Simulation summary

[HSE06 on r²SCAN geometries] amorphous InGaZnO4, O atom (bonded to 1 Ga and 3 Zn; 3.41 Å from the defect) at interstitial H (charge -1; as a hydroxyl; nearest metals Zn at 2.5 Å, Zn at 2.5 Å, Ga at 2.7 Å, In at 2.9 Å and Ga at 3.0 Å) (remark: such values missed their lab check; a learned potential made the glass; it may ionize in a larger cell; metals trap two of the electrons, and in HSE06 such forms are almost never as stable as charge +1): ¹⁷O quadrupole coupling constant (C_Q) = -2.25 MHz